{"compound": "the reaction CH3OH* → CH3O* + H* on Rh(111) precovered with 6.0 Cl per nm²", "system": "1.01 nm² cell", "method": "rev-vdW-DF2", "remark": "not checked against measurements", "reaction energy for separately adsorbed reactants and products [eV]": 0.50}
{"compound": "decomposition of chemisorbed or physisorbed CH₃CHCH to surface-bound CH₃CCH and H on Co/Si-terminated CoSi₂(110)", "method": "RPBE//rev-vdW-DF2", "remark": "not checked against measurements", "reaction energy for separately adsorbed reactants and products [eV]": 0.28}
{"compound": "the reaction CHCOH* → CCOH* + H* on Ru(10-15)", "method": "r2SCAN+rVV10//rev-vdW-DF2", "remark": "not checked against measurements", "reaction energy for separately adsorbed reactants and products [eV]": -0.53}
{"compound": "otherwise pristine GaP(001)-2×4 in the mixed-dimer model", "system": "reaction H* + H* → H2(g) (recombinative desorption) at the two atoms of one dimer (Ga-H and P-H), lateral cell area of 2.36 nm²", "method": "ωB97M-V//r2SCAN+rVV10", "remark": "not checked against measurements; the surface rearranged as it relaxed", "ΔE_rxn (separated products) [eV]": 0.62, "reaction energy to the adsorbed products, before desorption [eV]": 0.54, "desorption energy of the gaseous product [eV]": 0.09}